Calculations on 1,2,4-triazole adsorbed on amorphous SiO2 with 4.1 OH per nm² (molecular adsorption, coverage 0.69 nm⁻²) with HSE06-D3//r2SCAN+rVV10 (remark: the same calculation in r2SCAN+rVV10 missed its lab check; distant slab atoms move, so it may depend on the cell's size; one small patch, and a learned potential made the glass; the surface is metastable, as it has a lower form) yield a binding energy to the surface (negative if bound) of -1.23 eV.

Calculations on MeOH adsorbed on Si(100)-(2×1), with one OH and one H on each dimer, and every OH on the same side of the row (molecular adsorption, coverage 0.85 nm⁻²) with CCSD(T)-corrected RPA+rSE//r2SCAN+rVV10 (remark: not checked against measurements) yield a binding energy to the surface (negative if bound) of -0.70 eV.

Calculations on CO adsorption on chlorinated monoclinic HfO2(-111) bearing 2.3 μ1-Cl and 6.9 μ2-Cl per nm² (molecular adsorption, coverage 0.76 nm⁻²) with r2SCAN+rVV10 (remark: not checked against measurements) yield a binding energy to the surface (negative if bound) of -0.15 eV.

With HSE06-D3//r2SCAN+rVV10, we obtain for atomic F adsorbed on amorphous Al2O3 with 7.2 F per nm² (coverage 0.90 per nm²) (remark: not checked against measurements; one small patch, and a learned potential made the glass; the surface is metastable, as it has a lower form; a bond of the surface opens) a binding energy to the surface (negative if bound) of -2.26 eV and an adsorption energy with respect to 1/2 F2(g) of -1.48 eV.

With rev-vdW-DF2, we obtain for adsorbed H2 on Mo(110) with preadsorbed CH2CHCH2 at 2.7 per nm² (surface cell area 1.12 nm²) (remark: this method missed its lab check on clean surfaces) a ΔE_ads (negative for stable adsorption) of -0.40 eV.